DFT results

| Compound | Symmetry | Case | Functional | Result |
|---|---|---|---|---|
| Zr₆GaC₄ | P6₃/mmc | - | DFT-r2SCAN | calculated density 6.38 g/cc; ΔE vs. competing phases 39 meV per atom; cohesive energy (E_coh) 7.02 eV/atom; density of states at the Fermi level 0.19 per eV per atom |
| Ti(CO₃)₂ | P2₁/c | - | DFT-HSE06 | E_form -1.9 eV/atom |
| PrThCo4 | Pmmm | - | DFT-r2SCAN | shear modulus of elasticity 31 GPa; tensile modulus 85 GPa |
| 3R-CuAlO₂ | - | Coᵢ center | the study of a defect (r²SCAN, against HSE06's band edges) | defect formation energy E_f (E_F at midgap, most favorable chemical potentials) 5.23 eV; formation energy of the interstitial with the Fermi level at midgap, referenced to the pure element 4.31 eV |